Simulation summary

WMoS₃O [P1] by TPSS (remark: doubtful: it includes the strain energy of another functional's geometry) -> relative energy vs. Amm2 ordering -78.69 meV/atom
HfZrS₃O [Pm] by DFT (PBE) -> relative energy vs. Amm2 ordering -8.820 meV/atom
KLaTi₂O₆ [P4/mmm] by HSE06 hybrid DFT (remark: doubtful: it includes the strain energy of another functional's geometry) -> relative energy vs. Amm2 ordering 21.71 meV/atom
SrBaZr₂O₆ [Fm3̄m] by r2SCAN+rVV10 (remark: doubtful: it includes the strain energy of another functional's geometry) -> relative energy vs. Amm2 ordering 3.351 meV/atom
ordered Ta₀.₅Nb₀.₅B [Cc] by PW91 (remark: doubtful: it includes the strain energy of another functional's geometry) -> relative energy vs. Amm2 ordering 0.577 meV/atom
ordered AlP₀.₇₅As₀.₂₅ [Pmm2] by DFT (PBEsol) -> relative energy vs. Amm2 ordering -0.684 meV/atom
Nb2CN [Cmmm], P4/mmm order by DFT (PBE) (remark: doubtful: it includes the strain energy of another functional's geometry) -> relative energy vs. Amm2 ordering 5.336 meV/atom
In₃AlP₂N₂ [Ima2] by r2SCAN meta-GGA -> relative energy vs. Amm2 ordering -42.76 meV/atom
ordered Hf₁.₅Zr₀.₅N [Cc] by DFT (PBEsol) (remark: doubtful: it includes the strain energy of another functional's geometry) -> relative energy vs. Amm2 ordering -0.132 meV/atom
In₄Al₂B₂Sb₃As₅ [C2] by DFT (PBEsol) -> relative energy vs. Amm2 ordering -1.596 meV/atom
Ga₄NPAs₂ [P4̄2m], Imm2 chemical order, 100% hetero-pairs by PW91 (remark: doubtful: it includes the strain energy of another functional's geometry) -> relative energy vs. Amm2 ordering -18.70 meV/atom
ordered Hf₀.₇₅Zr₀.₂₅O₂ [P4̄2m] by DFT (PBEsol) -> relative energy vs. Amm2 ordering 0.070 meV/atom
Zr3TiN2 [Imma], Imm2 order by WC (remark: doubtful: it includes the strain energy of another functional's geometry) -> relative energy vs. Amm2 ordering 6.728 meV/atom
Nb2WCN2 [Ima2] by vdW-DF-cx (remark: doubtful: it includes the strain energy of another functional's geometry) -> relative energy vs. Amm2 ordering 5.223 meV/atom
BAl3As4 [P-43m] by DFT (PBE) (remark: doubtful: it includes the strain energy of another functional's geometry) -> relative energy vs. Amm2 ordering -23.67 meV/atom
Ta₃CN₂ [Ima2] by DFT (PBE) (remark: doubtful: it includes the strain energy of another functional's geometry) -> relative energy vs. Amm2 ordering -5.714 meV/atom
WCr₂B₃ [C2/m] by r2SCAN meta-GGA (remark: doubtful: it includes the strain energy of another functional's geometry) -> relative energy vs. Amm2 ordering 10.97 meV/atom
ScNb₂VB₄ [P1], P1 chemical order, 59% hetero-pairs by vdW-DF-cx (remark: doubtful: it includes the strain energy of another functional's geometry) -> relative energy vs. Amm2 ordering -15.87 meV/atom